{"compound": "GdSI", "space_group": "Pmmn", "method": "r2SCAN+rVV10", "absolute value of the nuclear quadrupole coupling constant of sulfur [MHz]": 0.607, "highest nuclear quadrupole resonance frequency of sulfur [MHz]": 0.343, "principal EFG component V_zz at the I site [×10²¹ V/m²]": -10.0, "asymmetry parameter η of the I EFG tensor": 0.22, "absolute value of the nuclear quadrupole coupling constant of iodine [MHz]": 167, "highest nuclear quadrupole resonance frequency of iodine [MHz]": 49.6}
{"compound": "SrInGa", "space_group": "Imm2", "method": "r²SCAN", "absolute value of the nuclear quadrupole coupling constant of gallium [MHz]": 5.43, "highest nuclear quadrupole resonance frequency of gallium [MHz]": 2.76}
{"compound": "Sr2Pd2Ga", "space_group": "Immm", "method": "r²SCAN", "absolute value of the nuclear quadrupole coupling constant of palladium [MHz]": 151, "highest nuclear quadrupole resonance frequency of palladium [MHz]": 41.2, "principal EFG component V_zz at the Ga site [×10²¹ V/m²]": 5.60, "asymmetry parameter η of the Ga EFG tensor": 0.50, "absolute value of the nuclear quadrupole coupling constant of gallium [MHz]": 23.1, "highest nuclear quadrupole resonance frequency of gallium [MHz]": 12.0}
{"compound": "TiNiP2", "space_group": "P4/nmm", "method": "r²SCAN", "absolute value of the nuclear quadrupole coupling constant of nickel [MHz]": 12.9, "highest nuclear quadrupole resonance frequency of nickel [MHz]": 6.45}
{"compound": "TiNiSi-type MnCoGe", "method": "r²SCAN", "absolute value of the nuclear quadrupole coupling constant of cobalt [MHz]": 29.0, "highest nuclear quadrupole resonance frequency of cobalt [MHz]": 6.20, "principal EFG component V_zz at the Ge site [×10²¹ V/m²]": 6.37, "asymmetry parameter η of the Ge EFG tensor": 0.20, "absolute value of the nuclear quadrupole coupling constant of germanium [MHz]": 30.2, "highest nuclear quadrupole resonance frequency of germanium [MHz]": 5.02}
{"compound": "SrMgAg4Al2", "space_group": "R-3m", "method": "r²SCAN", "absolute value of the nuclear quadrupole coupling constant of magnesium [MHz]": 0.358, "highest nuclear quadrupole resonance frequency of magnesium [MHz]": 0.107, "principal EFG component V_zz at the Al site [×10²¹ V/m²]": 1.30, "asymmetry parameter η of the Al EFG tensor": 0.00, "absolute value of the nuclear quadrupole coupling constant of aluminum [MHz]": 4.59, "highest nuclear quadrupole resonance frequency of aluminum [MHz]": 1.38}
{"compound": "ZnIn2Te3S", "space_group": "P1", "method": "r2SCAN+rVV10", "absolute value of the nuclear quadrupole coupling constant of sulfur [MHz]": 15.5, "highest nuclear quadrupole resonance frequency of sulfur [MHz]": 7.89}
{"compound": "KMgPuCl6", "space_group": "P-31c", "method": "r2SCAN+U", "absolute value of the nuclear quadrupole coupling constant of magnesium [MHz]": 0.308, "highest nuclear quadrupole resonance frequency of magnesium [MHz]": 0.089, "principal EFG component V_zz at the Cl site [×10²¹ V/m²]": -4.71, "asymmetry parameter η of the Cl EFG tensor": 0.32, "absolute value of the nuclear quadrupole coupling constant of chlorine [MHz]": 9.31, "highest nuclear quadrupole resonance frequency of chlorine [MHz]": 4.74}
{"compound": "MgGa2H2F6", "space_group": "P-3m1", "method": "r2SCAN+rVV10", "absolute value of the nuclear quadrupole coupling constant of gallium [MHz]": 60.7, "highest nuclear quadrupole resonance frequency of gallium [MHz]": 30.3, "principal EFG component V_zz at the H site [×10²¹ V/m²]": 1.18, "asymmetry parameter η of the H EFG tensor": 0.00, "absolute value of the nuclear quadrupole coupling constant of hydrogen [MHz]": 0.082, "highest nuclear quadrupole resonance frequency of hydrogen [MHz]": 0.061}
{"compound": "Ti3MoCo2", "space_group": "P4/mmm", "method": "r²SCAN", "absolute value of the nuclear quadrupole coupling constant of cobalt [MHz]": 27.2, "highest nuclear quadrupole resonance frequency of cobalt [MHz]": 5.83}
{"compound": "NH4VO2(SO4)·3H2O", "space_group": "P21", "method": "r2SCAN+rVV10", "absolute value of the nuclear quadrupole coupling constant of vanadium [MHz]": 9.28, "highest nuclear quadrupole resonance frequency of vanadium [MHz]": 1.83, "principal EFG component V_zz at the S site [×10²¹ V/m²]": -3.10, "asymmetry parameter η of the S EFG tensor": 0.20, "absolute value of the nuclear quadrupole coupling constant of sulfur [MHz]": 5.20, "highest nuclear quadrupole resonance frequency of sulfur [MHz]": 2.62}
{"compound": "NiPd2Te2", "space_group": "Ibam", "method": "r²SCAN", "absolute value of the nuclear quadrupole coupling constant of palladium [MHz]": 46.3, "highest nuclear quadrupole resonance frequency of palladium [MHz]": 12.3, "principal EFG component V_zz at the Te site [×10²¹ V/m²]": -4.23, "asymmetry parameter η of the Te EFG tensor": 0.53}